Simulation summary

Crystal; System; Theory; Remark; Result
SiO₂(0001) (α-quartz, 9.7 geminal SiOH/nm²); etch step (*O)2SiCl2 + HCl(g) + H2O(g) → (*O)SiCl3 + *OH + H2O(g) (HCl breaking the Si-O back bond, with H2O as the proton's relay), simulation cell of 1.44 nm²; HSE06-D3(BJ)//r²SCAN+rVV10; "r2SCAN+rVV10 missed its lab check on barriers; a lower path may exist"; "transition-state energy minus the sum of the isolated reactant energies 1.23 eV; backward barrier from the surface-bound products 1.21 eV"
amorphous MgSiO3; reaction Mg-O + H2 → Mg-H + H-O of one molecule with one Mg-O bond, at one 2.02 Å bond picked for a low product, with the attacked Mg bonded to 5 O, and the leaving O to 1 Si and 2 Mg at angles of 91° and 137° to the bond; r²SCAN on r²SCAN+rVV10 geometries; "barely checked against measurements; a learned potential made the glass; other bonds change too; probably about 0.2 eV too low, to judge by coupled cluster on molecules; the search is unsure in glasses with a metal; counted from a lower form of the glass"; barrier height ΔE‡ relative to the infinitely separated molecule and glass 2.37 eV
OSG (SiCOH) with one methyl group per three Si atoms (modeled as Si₃₀C₁₀O₅₅H₃₀); reaction Si-O + H2S → Si-SH + H-O of one molecule with one Si-O bond, lowest among the bonds of this kind examined; r²SCAN+rVV10; "barely checked against measurements; the glass is a bond-switching model; probably about 0.2 eV too low, to judge by coupled cluster on molecules"; barrier height ΔE‡ relative to the infinitely separated molecule and glass 1.15 eV
amorphous SiOCN with 11% H (modelled as Si40O40N18C10H14); reaction Si-C + HCl → Si-Cl + H-C of one molecule with one Si-C bond, at one 1.88 Å bond picked as typical, with the attacked Si bonded to 2 O and 2 C, and the leaving C to 2 H and 2 Si at angles of 106°, 107° and 120° to the bond; PBE0-D3(BJ) on r²SCAN+rVV10 geometries; "barely checked against measurements; the glass is a bond-switching model; probably about 0.2 eV too low, to judge by coupled cluster on molecules"; "barrier height ΔE‡ relative to the infinitely separated molecule and glass 1.61 eV; activation barrier ΔE‡ referenced to the molecule's most stable precursor state at the bond 2.07 eV"
HfSiO₄ in non-crystalline form; reaction Hf-O + CH3OH → Hf-OCH3 + H-O of one molecule with one Hf-O bond, for a single typical 2.19 Å bond, target Hf 7-fold coordinated by O, leaving O attached to 1 Si and 2 Hf at 87° and 136° to the bond; rev-vdW-DF2 on r²SCAN+rVV10 geometries; "barely checked against measurements; a learned potential made the glass; other bonds change too; probably about 0.2 eV too low, to judge by coupled cluster on molecules; the search is unsure in glasses with a metal; the attacked bond doesn't fully break"; barrier height ΔE‡ relative to the infinitely separated molecule and glass 1.98 eV
borophosphosilicate glass with a 3:2:14 molar ratio of boron to phosphorus to silicon (model composition Si₂₈B₆P₄O₇₅); reaction B-O + CH3OH → B-OCH3 + H-O of one molecule with one B-O bond, single site chosen for a low-energy product: bond length 1.35 Å, B under attack bound to 3 O, departing O bound to 1 B and 1 Si with a bond angle of 155°; rev-vdW-DF2 on r²SCAN+rVV10 geometries; "barely checked against measurements; the glass is a bond-switching model; probably about 0.2 eV too low, to judge by coupled cluster on molecules; a higher saddle may lie on the way"; "barrier height ΔE‡ relative to the infinitely separated molecule and glass 0.85 eV; activation barrier ΔE‡ referenced to the molecule's most stable precursor state at the bond 1.43 eV"
P-doped silica glass (PSG, atomic P/Si = 1/8, Si₃₂P₄O₇₄ supercell); reaction Si-O + CH3OH → Si-OCH3 + H-O of one molecule with one Si-O bond, one bond chosen as representative, 1.62 Å long, coordination 4 O at the attacked Si and 2 Si at the leaving O, angle at that O 131°; rev-vdW-DF2 on r²SCAN+rVV10 geometries; "barely checked against measurements; the glass is a bond-switching model; probably about 0.2 eV too low, to judge by coupled cluster on molecules"; "barrier height ΔE‡ relative to the infinitely separated molecule and glass 1.87 eV; activation barrier ΔE‡ referenced to the molecule's most stable precursor state at the bond 2.02 eV"
GeO₂ in non-crystalline form; reaction Ge-O + HBr → Ge-Br + H-O of one molecule with one Ge-O bond, one bond chosen as representative, 1.75 Å long, coordination 4 O at the attacked Ge and 2 Ge at the leaving O, angle at that O 135°; rev-vdW-DF2 on r²SCAN+rVV10 geometries; "barely checked against measurements; a learned potential made the glass; other bonds change too; probably about 0.2 eV too low, to judge by coupled cluster on molecules; the highest of 2 saddles; the attacked bond doesn't fully break"; "barrier height ΔE‡ relative to the infinitely separated molecule and glass 0.52 eV; activation barrier ΔE‡ referenced to the molecule's most stable precursor state at the bond 0.97 eV"
GeSe in non-crystalline form; reaction Ge-Se + HF → Ge-F + H-Se of one molecule with one Ge-Se bond, lowest among the bonds of this kind examined; r²SCAN on r²SCAN+rVV10 geometries; "barely checked against measurements; a learned potential made the glass; probably about 0.2 eV too low, to judge by coupled cluster on molecules; the attacked bond doesn't fully break"; barrier height ΔE‡ relative to the infinitely separated molecule and glass 0.35 eV
amorphous Si4O5N2; reaction Si-N + HCl → Si-Cl + H-N of one molecule with one Si-N bond, at one 1.75 Å bond picked for a low transition state, with the attacked Si bonded to 2 O and 2 N, and the leaving N to 3 Si at angles of 115° and 129° to the bond; rev-vdW-DF2 on r²SCAN+rVV10 geometries; "barely checked against measurements; a learned potential made the glass; probably about 0.2 eV too low, to judge by coupled cluster on molecules; the attacked bond doesn't fully break"; "barrier height ΔE‡ relative to the infinitely separated molecule and glass 0.12 eV; activation barrier ΔE‡ referenced to the molecule's most stable precursor state at the bond 0.56 eV"
amorphous GeS2; reaction Ge-S + H2 → Ge-H + H-S of one molecule with one Ge-S bond, mean over 3 typical bonds; r²SCAN+rVV10; "barely checked against measurements; a learned potential made the glass; probably about 0.2 eV too low, to judge by coupled cluster on molecules"; "barrier height ΔE‡ relative to the infinitely separated molecule and glass 2.03 eV; activation barrier ΔE‡ referenced to the molecule's most stable precursor state at the bond 2.00 eV"
hydrogenated amorphous silicon carbonitride (SiCN:H) with 21% H (modelled as Si46N32C26H28); reaction Si-H + HBr → Si-Br + H2 of one molecule with one Si-H bond, at one 1.5 Å bond picked as typical, with the attacked Si bonded to H at 1.50, C at 1.82, C at 1.84 and C at 1.88 Å, and the leaving H to 1 Si; PBE0-D3(BJ) on r²SCAN+rVV10 geometries; "barely checked against measurements; the glass is a bond-switching model; other bonds change too; this glass's gap and easiest reactions may be those of defects; probably about 0.2 eV too low, to judge by coupled cluster on molecules"; "barrier height ΔE‡ relative to the infinitely separated molecule and glass 1.30 eV; activation barrier ΔE‡ referenced to the molecule's most stable precursor state at the bond 0.46 eV"
Al₂SiO₅ in non-crystalline form; reaction Al-O + HCl → Al-Cl + H-O of one molecule with one Al-O bond, local geometry of one bond selected for a low transition state: length 1.92 Å, Al–O–Al angles involving it 124° and 127°, 5 O nearest neighbours at the attacked Al, 3 Al at the leaving O; r²SCAN on r²SCAN+rVV10 geometries; "barely checked against measurements; a learned potential made the glass; probably about 0.2 eV too low, to judge by coupled cluster on molecules; the search is unsure in glasses with a metal"; "barrier height ΔE‡ relative to the infinitely separated molecule and glass 0.02 eV; activation barrier ΔE‡ referenced to the molecule's most stable precursor state at the bond 0.35 eV"
SiO₂ (amorphous, Si:OH = 6:1, model formula Si₃₆O₇₅H₆); reaction Si-O + CH3OH → Si-OCH3 + H-O of one molecule with one Si-O bond, one bond chosen as representative, 1.62 Å long, coordination 4 O at the attacked Si and 2 Si at the leaving O, angle at that O 128°; r²SCAN+rVV10; "barely checked against measurements; the glass is a bond-switching model; probably about 0.2 eV too low, to judge by coupled cluster on molecules; the highest of 2 saddles; a higher saddle may lie on the way"; "barrier height ΔE‡ relative to the infinitely separated molecule and glass 1.50 eV; activation barrier ΔE‡ referenced to the molecule's most stable precursor state at the bond 1.68 eV"
InGaZnO₄ in non-crystalline form; reaction Zn-O + H2 → Zn-H + H-O of one molecule with one Zn-O bond, at a representative 2.05 Å Zn–O bond, with the attacked Zn coordinated by 5 O, and the leaving O by 2 In and 2 Zn at 94°, 101° and 118° to that bond; rev-vdW-DF2 on r²SCAN+rVV10 geometries; "barely checked against measurements; a learned potential made the glass; probably about 0.2 eV too low, to judge by coupled cluster on molecules; the search is unsure in glasses with a metal; reducing the cations instead may be far more favourable"; "barrier height ΔE‡ relative to the infinitely separated molecule and glass 1.71 eV; activation barrier ΔE‡ referenced to the molecule's most stable precursor state at the bond 0.45 eV"
amorphous Hf2Si2O5N2; reaction Hf-O + H2 → Hf-H + H-O of one molecule with one Hf-O bond, lowest found in a search over such bonds; PBE0-D3(BJ) on r²SCAN+rVV10 geometries; "barely checked against measurements; a learned potential made the glass; probably about 0.2 eV too low, to judge by coupled cluster on molecules; the search is unsure in glasses with a metal; the attacked bond doesn't fully break; a higher saddle may lie on the way"; barrier height ΔE‡ relative to the infinitely separated molecule and glass 0.68 eV
La₂Si₂O₇ in non-crystalline form; reaction Si-O + NH3 → Si-NH2 + H-O of one molecule with one Si-O bond, at one 1.62 Å bond between the attacked Si (bonded to 4 O) and the leaving O (bonded to 1 Si and 2 La, at 85° and 125° to the bond), selected for its low transition state; PBE0-D3(BJ) on r²SCAN+rVV10 geometries; "barely checked against measurements; a learned potential made the glass; other bonds change too; probably about 0.2 eV too low, to judge by coupled cluster on molecules; the search is unsure in glasses with a metal; the highest of 3 saddles; a higher saddle may lie on the way"; barrier height ΔE‡ relative to the infinitely separated molecule and glass 0.47 eV